Calculated properties

Compound, Space group, Case, Method, Result
K2SeCl4I2, "I4/mmm, No. 139", -, PET-OMat-S (machine-learned potential), formation energy -1.10 eV/atom
TaNb3As4Se4, "C2, No. 5", 10 GPa, DFT-r2SCAN, volume 17.7 Å³/atom
C6Cl2N2S4, "P21/c, No. 14", 2 GPa, HSE06+D3(BJ), electron effective mass 1.11 m_e
Sn7S2Se2Te3, R-3m, -1.2% biaxial strain in the (0001) plane, DFT-PBEsol, "energy relative to the unstrained cell 1.880 meV/atom; mean in-plane stress, positive in tension -0.832 GPa"
Tl2RhF6, Fm-3m, "-3% uniaxial strain along [110], other dimensions held", DFT-PBEsol, magnetic moment 0.11 μB/atom
RhCu2Al4, "Cmmm, No. 65", -, MACE-MPA-0 (machine-learned potential), volume 14.5 Å³/atom
Ti2Co2Cu2InAl, P-4m2, -, DFT-PBEsol, formation energy -0.31 eV/atom
Ti2WCu6, P6/mmm, -, DFT-PBEsol, volume 12.7 Å³/atom